the (011) y-Y₂Si₂O₇ surface (O-terminated, with O beneath) was studied in r²SCAN, where its calculated energy gap at the surface equals 4.67 eV.
Within r2SCAN with HSE06 band edges, Pm on La's site in LaBiO4 (C2/c) is found to have a non-4f unpaired-electron count for net charge +4 of 0.00, a non-4f unpaired-electron count for net charge +3 of 1, a non-4f unpaired-electron count for net charge +2 of 0.00 and a non-4f unpaired-electron count for net charge 0 of 0.00.